Computed values

Calculations on the gas-phase silylation MoF6 + Si2H6 → Mo(SiH3)F5 + SiH3F with transition-state theory with Eckart tunneling on PW6B95-D3(BJ)//ωB97X-D3(BJ) (remark: not checked against measurements) yield a log10 rate constant (cm3 molecule-1 s-1, 100 °C, high-P limit) of -35.2, a log10 rate constant (cm3 molecule-1 s-1, 200 °C, high-P limit) of -30.8, a log10 rate constant (cm3 molecule-1 s-1, 300 °C, high-P limit) of -27.9 and a log10 rate constant (cm3 molecule-1 s-1, 400 °C, high-P limit) of -25.9.

With r2SCAN+rVV10, we obtain for the reaction Ru(dmbd)(CO)2* + H2 → Ru(dmbd)(CO)2(H2) (which leaves the surface) on a-TiO₂ with 4.1 OH groups per nm² after chemisorption of Ru(DMBD)(CO)₃ as Ru(DMBD)(CO)₂* with loss of CO (cell footprint 1.46 nm²) (remark: not checked against measurements; one patch of a glass that a learned potential made) an activation barrier from the adsorbed state of 0.64 eV, a transition-state energy relative to the separated reactants of 0.39 eV, an energy of the adsorbed products relative to the separated reactants of -0.18 eV, an overall reaction energy, separated reactants to separated products of 0.61 eV and a desorption energy E_des of the gas-phase product of 0.79 eV.

With PBE0-D3(BJ)//ωB97X-D3(BJ), we obtain for the reaction InI₂(g) + e⁻ → InI⁻(g) + I(g) (remark: not checked against measurements) a thermochemical onset at 0 K of 0.39 eV.

With r2SCAN, we obtain for an In atom (bonded to 6 O; 3.17 Å from the defect) at an O vacancy holding two H (charge 0; as two H on metals; the missing O was bonded to 2 In and 1 Zn; nearest metals In at 2.1 Å, In at 2.1 Å, Zn at 2.2 Å, In at 3.2 Å and Zn at 3.2 Å) in amorphous In-Ga-Zn oxide (In:Ga:Zn = 5:1:3) (remark: not checked against measurements; a learned potential made the glass; with the core hole its sign may differ) an initial-state In 1s binding energy relative to the average for indium in the defect-free film of -0.07 eV and an initial-state contribution to the In 1s binding energy shift, referenced to the same atom with no defect present of 0.00 eV.